First-principles data

1. surface step Ir(C2H5)F5* + H* → IrF5* + C2H6* on the (111) face of iridium: rev-vdW-DF2 (remark: this method missed its lab check; the saddle is only one stage's, and another may be higher; DFT didn't follow the whole path; further bonds break past the saddle) activation barrier from reactants adsorbed at infinite separation 1.08 eV
2. the reaction Ru(Me-amd)2* + H* → Ru(Me-amd)* + HMe-amd* on Ru(0001), HMe-amd: N,N'-dimethylacetamidine, Me-amd: N,N'-dimethylacetamidinate: r²SCAN+rVV10//rev-vdW-DF2 (remark: the same calculation in rev-vdW-DF2 missed its lab check; the path may rise further; a much lower path may exist; only an estimate, as no saddle converged) activation barrier from reactants adsorbed at infinite separation 1.37 eV
3. reaction Mo(acac)* + H* → Mo* + Hacac* on Mo(321), Hacac: acetylacetone (enol), acac: acetylacetonate: r²SCAN+rVV10//rev-vdW-DF2 (remark: the same calculation in rev-vdW-DF2 missed its lab check; a much lower path may exist; only an estimate, as no saddle converged) activation barrier from reactants adsorbed at infinite separation 2.88 eV
4. reaction Ti(CH3CH(CH3)O)4(NH)* + H* → Ti(CH3CH(CH3)O)3(NH)* + CH3CH(CH3)OH* on N/Ti-terminated TiN(100): optB88-vdW//rev-vdW-DF2 (remark: the same calculation in rev-vdW-DF2 missed its lab check; the saddle is only one stage's, and another may be higher; DFT didn't follow the whole path) activation barrier from reactants adsorbed at infinite separation 0.95 eV
5. the reaction Al(N(CH3)2)3* + Ni(tmeda)Cl2* → Al(N(CH3)2)3Cl* + Ni(tmeda)Cl* on Al/Ni-terminated NiAl(110), tmeda: tetramethylethylenediamine: r²SCAN+rVV10//rev-vdW-DF2 (remark: the same calculation in rev-vdW-DF2 missed its lab check; only an estimate, as no saddle converged) activation barrier from reactants adsorbed at infinite separation 0.77 eV
6. surface step Ni(C2H5)Cl* + H* → NiCl* + C2H6* on the (111) face of nickel: RPBE//rev-vdW-DF2 (remark: the saddle is only one stage's, and another may be higher; DFT didn't follow the whole path) activation barrier from reactants adsorbed at infinite separation 0.28 eV
7. step from cyclo[C(CH2)CHCHCHCH]* and O* (initial state) to cyclo[C(CH)CHCHCHCH]* and OH* (final state) on the Rh(211) facet: optB88-vdW//rev-vdW-DF2 (remark: the same calculation in rev-vdW-DF2 missed its lab check) activation barrier from reactants adsorbed at infinite separation 1.28 eV
8. reaction Nb(N(CH3)2)5* + H* → Nb(N(CH3)2)4* + HN(CH3)2* on Si-terminated NbSi2(10-12): optB88-vdW//rev-vdW-DF2 (remark: the same calculation in rev-vdW-DF2 missed its lab check; the saddle is only one stage's, and another may be higher; DFT didn't follow the whole path) activation barrier from reactants adsorbed at infinite separation 0.53 eV
9. reaction of adsorbed H2O with adsorbed O to form 2 adsorbed OH on the Co/Si-terminated (110) surface of CoSi2: RPBE//rev-vdW-DF2 activation barrier from reactants adsorbed at infinite separation 0.35 eV
10. conversion of N₂H₄* + Cl* to NH₂NH* + HCl* on the N termination of ε-TaN(101̄1): optB88-vdW//rev-vdW-DF2 (remark: the same calculation in rev-vdW-DF2 missed its lab check; probably too high; only an estimate, as no saddle converged; a reactant or product has no intact minimum) activation barrier from reactants adsorbed at infinite separation 1.92 eV
11. MoF5* + SiCl3* → MoF4* + SiCl3F* on tetragonal MoSi2(112) (Si termination): optB88-vdW//rev-vdW-DF2 (remark: the same calculation in rev-vdW-DF2 missed its lab check; a lower path, on which other bonds change too, may exist; further bonds break past the saddle) activation barrier from reactants adsorbed at infinite separation 0.98 eV
12. the reaction ZnI* + H* → Zn* + HI* on Cu(111): RPBE//rev-vdW-DF2 (remark: a lower minimum lies just before the saddle; only an estimate, as no saddle converged) activation barrier from reactants adsorbed at infinite separation 1.75 eV
13. conversion of Al(N(CH3)2)2* and RhCl(CO)2* into Al(N(CH3)2)2Cl* and Rh(CO)2* on aluminum/rhodium-terminated RhAl(110): RPBE//rev-vdW-DF2 (remark: the top lies below the separated reactants or products) activation barrier from reactants adsorbed at infinite separation -0.07 eV
14. the reaction WCl* + H* → W* + HCl* on Si-terminated tetragonal WSi2(112): rev-vdW-DF2 (remark: this method missed its lab check; only an estimate, as no saddle converged) activation barrier from reactants adsorbed at infinite separation 2.80 eV
15. conversion of adsorbed Al(CH3)3Cl and adsorbed Ti(CH3)Cl2 into adsorbed Ti(CH3)2Cl2 and adsorbed Al(CH3)2Cl on Al-terminated Al3Ti(110): rev-vdW-DF2 (remark: this method missed its lab check; the saddle is only one stage's, and another may be higher; DFT didn't follow the whole path) activation barrier from reactants adsorbed at infinite separation 0.14 eV
16. reaction ZrCp2* + H* → Zr(Cp)* + CpH* on Si-terminated ZrSi2(021) (axes c < a < b): RPBE//rev-vdW-DF2 (remark: the path may rise further; only an estimate, as no saddle converged) activation barrier from reactants adsorbed at infinite separation 1.85 eV